DFT results

Compound; Symmetry; System; Functional; Remark; Result
am-InGaZnO₄; -; "O atom (neighbours Ga at 1.84 Å (which has 4 O), Zn at 1.89 Å (4 O), Zn at 1.89 Å (4 O); 2.3 Å from the defect) at an O vacancy holding one H (charge -1; as H on metal; the missing O was bonded to 1 In, 1 Ga and 2 Zn; nearest metals Ga at 1.7 Å, Zn at 2.0 Å, Zn at 2.4 Å, In at 3.1 Å and Ga at 3.2 Å)"; r2SCAN ΔSCF; "not checked against measurements; a learned potential made the glass; it may ionize in a larger cell; metals trap two of the electrons, and in HSE06 such forms are almost never as stable as charge +1; without the cell's charged background, about 0.2 eV higher per unit of positive charge"; XPS chemical shift ΔEb of the O 1s level relative to its mean in the defect-free film -0.96 eV
amorphous multicomponent oxide with In, Ga and Zn cations in a mole ratio of 3:1:2; -; O atom (neighbours Ga at 1.89 Å (which has 4 O), Zn at 2.06 Å (6 O), Ga at 2.12 Å (5 O), In at 2.14 Å (5 O)), defect-free, quenched sample 6; r2SCAN ΔSCF; "not checked against measurements; a learned potential made the glass"; XPS chemical shift ΔEb of the O 1s level relative to its mean in the defect-free film 0.02 eV
monoclinic ZrO2; P21/c; Pt on Zr's site, charge 0, atom: O with 3 Zr at 2.07 to 2.13 Å, 2.9 Å from the defect; r2SCAN ΔSCF; such values missed their lab check; "O 1s BE shift referenced to the same crystallographic site in the pristine host -0.66 eV; O 1s core-level shift with respect to the site-averaged pristine bulk value -0.44 eV; initial-state component of the oxygen 1s XPS chemical shift, referenced to the same crystallographic site in the defect-free host -0.65 eV; final-state term of the O 1s CLS (referenced to the equivalent site in the defect-free bulk) -0.01 eV"
SiO2 on relaxed Si0.5Ge0.5(001); -; "O atom (bonded to 2 Si at 1.62 to 1.64 Å with an angle of 148°; 0.4 Å into the Si0.5Ge0.5 from the interface) in a stack"; r2SCAN ΔSCF on HSE06 geometries; "atoms' shifts narrowly missed their lab check; one small model of the interface; the alloy is an ordered stand-in; includes this model's interface dipole"; O 1s binding energy shift relative to the average inside the amorphous SiO₂ -1.43 eV
tetragonal rutile tin dioxide; -; vacancy–N defect pair (V_O–N_O), charge +1, atom: O with 3 Sn at 2.04 to 2.10 Å, 2.8 Å from the defect; PBEsol ΔSCF on r2SCAN geometries; such values missed their lab check; ΔBE(O 1s) vs. defect-free bulk 0.58 eV
clean NiAl(110) slab; -; O atom (bonded to C and Ti) of intact adsorbed Ti(OMe)4, coverage 1.08 per nm²; PBEsol ΔSCF on r2SCAN+rVV10 geometries; not checked against measurements; core-level O 1s binding-energy shift (relative to O bonded to C and Ti in gaseous Ti(OMe)4, after adding the adsorbate-free surface's work function) -0.80 eV
a-HfO₂ between ruthenium (0001) contacts; -; "O atom (bonded to 3 Hf at 2.02 to 2.15 Å; 1.6 Å from the defect's centre; 3.1 Å into the amorphous HfO2 from the electrode's outer plane) at an O vacancy (2.2 Å into the amorphous HfO2 from the electrode's outer plane) in a stack"; r2SCAN ΔSCF; "atoms' shifts narrowly missed their lab check; one small model of the interface; the stack has a lower, rebuilt form; includes a wider rearrangement of the stack; the shift's zero is unsure by a few tenths of an eV"; ΔEB(O 1s) relative to the mean EB 3 to 5.5 Å from the metal in amorphous HfO₂ without the defect 0.02 eV
amorphous SiO₂ capped with amorphous HfO₂; -; "O atom (bonded to 2 Si at 1.70 to 1.71 Å and 1 Hf at 2.33 Å; 1.4 Å into the amorphous SiO2 from the interface) in a stack"; HSE06 ΔSCF; "atoms' shifts narrowly missed their lab check; one small model of the interface; includes this model's interface dipole"; O 1s binding energy shift relative to the average inside the amorphous HfO₂ 2.16 eV
amorphous multicomponent oxide with In, Ga and Zn cations in a mole ratio of 1:3:2; -; "O atom (neighbours Ga at 1.85 Å (which has 4 O), Ga at 1.88 Å (4 O), In at 2.12 Å (5 O); 3.12 Å from the defect) at an O vacancy (charge +2; the missing O was bonded to 1 In and 2 Ga; nearest metals Ga at 2.2 Å, In at 2.6 Å, Ga at 3.0 Å, Zn at 3.4 Å and In at 3.5 Å)"; HSE06 ΔSCF on r2SCAN geometries; "not checked against measurements; a learned potential made the glass; includes a lasting rearrangement of the glass; without the cell's charged background, about 0.2 eV higher per unit of positive charge"; XPS chemical shift ΔEb of the O 1s level relative to its mean in the defect-free film 0.31 eV
amorphous indium-zinc oxide (5:1 In:Zn); -; "O atom (neighbours Zn at 1.99 Å (which has 4 O), In at 2.04 Å (4 O), In at 2.19 Å (6 O), In at 2.35 Å (6 O); 3.23 Å from the defect) at an O vacancy holding one H (charge +1; as H on metal; the missing O was bonded to 3 In and 1 Zn; nearest metals In at 2.0 Å, Zn at 2.5 Å, In at 2.6 Å, In at 2.8 Å and In at 3.0 Å)"; HSE06 ΔSCF on r2SCAN geometries; "not checked against measurements; a learned potential made the glass; without the cell's charged background, about 0.2 eV higher per unit of positive charge"; XPS chemical shift ΔEb of the O 1s level relative to its mean in the defect-free film 0.73 eV
SiO2 on Si(001) (model 2); -; "O atom (bonded to 2 Si at 1.62 to 1.63 Å with an angle of 149°; 5.1 Å into the amorphous SiO2 from the interface) in a stack"; r2SCAN ΔSCF on HSE06 geometries; "atoms' shifts narrowly missed their lab check; one small model of the interface"; O 1s binding energy shift relative to the average inside the amorphous SiO₂ 0.05 eV
amorphous multicomponent oxide with In, Ga and Zn cations in a mole ratio of 2:3:1; -; "O atom (neighbours Ga at 1.87 Å (which has 5 O), Ga at 1.87 Å (4 O), In at 2.14 Å (6 O); 2.33 Å from the defect) at interstitial H (charge -1; as H on metal; nearest metals In at 1.8 Å, Ga at 1.8 Å, Zn at 2.8 Å, Ga at 3.0 Å and In at 3.1 Å)"; r2SCAN ΔSCF; "not checked against measurements; a learned potential made the glass; usually not the lowest form at this charge; without the cell's charged background, about 0.2 eV higher per unit of positive charge"; XPS chemical shift ΔEb of the O 1s level relative to its mean in the defect-free film -0.55 eV
amorphous multicomponent oxide with In, Ga and Zn cations in a mole ratio of 3:2:1; -; O atom (neighbours Ga at 1.81 Å (which has 4 O), In at 2.10 Å (5 O), In at 2.18 Å (5 O), In at 2.61 Å (6 O)), defect-free, quenched sample 1; HSE06 ΔSCF on r2SCAN geometries; "not checked against measurements; a learned potential made the glass"; XPS chemical shift ΔEb of the O 1s level relative to its mean in the defect-free film 0.16 eV
clean Si-Co-Si trilayer-terminated CoSi₂(111); -; "O atom (bonded to C; O-C 1.14 Å) of intact adsorbed CoCp(CO)2, coverage 0.91 per nm²"; r2SCAN ΔSCF on r2SCAN+rVV10 geometries; "not checked against measurements; partly dissociated, with a bond stretched by over 18%"; "core-level O 1s binding-energy shift (relative to O bonded to C in gaseous CoCp(CO)2, after adding the adsorbate-free surface's work function) -0.73 eV; initial-state part of the O 1s shift (relative to O bonded to C in gaseous CoCp(CO)2, after adding the adsorbate-free surface's work function) 1.53 eV; final-state (screening) part of the O 1s shift (relative to O bonded to C in gaseous CoCp(CO)2, after adding the adsorbate-free surface's work function) -2.26 eV"
amorphous indium-gallium oxide (1:5 In:Ga); -; "O atom (neighbours Ga at 1.83 Å (which has 4 O), Ga at 2.01 Å (5 O), In at 2.24 Å (5 O); 3.27 Å from the defect) at an O vacancy (charge 0; the missing O was bonded to 2 In and 2 Ga; nearest metals In at 2.0 Å, In at 2.0 Å, Ga at 2.1 Å, Ga at 2.5 Å and Ga at 3.1 Å)"; r2SCAN ΔSCF; "not checked against measurements; a learned potential made the glass"; XPS chemical shift ΔEb of the O 1s level relative to its mean in the defect-free film -0.61 eV
SiO2 on Si0.75Ge0.25(001) strained to Si; -; "O atom (bonded to 2 Si at 1.63 to 1.64 Å with an angle of 134°; 4.0 Å from the defect's centre; 2.5 Å into the amorphous SiO2 from the interface) at an O vacancy (charge 0; 5.6 Å into the amorphous SiO2 from the interface) in a stack"; HSE06 ΔSCF; "atoms' shifts narrowly missed their lab check; one small model of the interface; the alloy is an ordered stand-in"; O 1s core-level shift relative to the same atom in the defect-free structure 0.04 eV